First-principles data

BaLaCuSe3 (Pnma) / r²SCAN+rVV10 / B_0 46 GPa